Calculated properties

TlKCdO2 (space group I4mm)
functional: HSE
volume: 22.3 Å³ per atom

TaMnNi2 (space group I4/mmm)
functional: r²SCAN
volume: 12.7 Å³ per atom

hexagonal ZrMoMgC (space group P6₃mc, no. 186)
functional: r²SCAN
volume: 16.5 Å³ per atom

tetragonal Ti₂Nb₂MoCo₃ (space group P4mm, no. 99), 2/2 superlattice
functional: PET-OMat-S (machine-learned potential)
volume: 14.6 Å³ per atom

orthorhombic HfTiCr₄ (space group Pmma, no. 51), 2/2 superlattice
functional: r2SCAN+rVV10
volume: 13.8 Å³ per atom

cubic TiTaRe₄ (space group F4̄3m, no. 216)
functional: r²SCAN
volume: 16.2 Å³ per atom

monoclinic TaAsP (space group Cm, no. 8)
functional: HISS
volume: 16.6 Å³ per atom

tetragonal MnPdAl₂ (space group P4/mmm, no. 123)
functional: BEEF-vdW
volume: 13.9 Å³ per atom